First-principles data

Compound	Method	Remark	Conduction offset (film less substrate) [eV]
cubic GaAs(110) on a tetragonal CuInSe2(110) substrate	r²SCAN+rVV10 with HSE06 band edges	this method missed its lab check	0.81